r2SCAN+rVV10, harmonic gives P4S3 (Pnma) a r2SCAN+vdW lowest vibrational wavenumber among modes doubling the primitive unit cell (negative values denote imaginary modes) of 20.3 cm^-1, a r2SCAN wavenumber of the highest optical mode at Γ excluding the non-analytical term of 488 cm^-1, a lowest optical phonon frequency ω_opt(Γ) in r2SCAN (< 0 if imaginary) of 23 cm^-1, an average phonon frequency (r2SCAN) of 273 cm^-1, a zero-point vibrational energy (ZPVE) from the r2SCAN meta-GGA of 50.8 meV atom⁻¹ and an ω_upper/ω_lower of the lowest phonon gap (r2SCAN+vdW, 1 for no gap) of 2.09.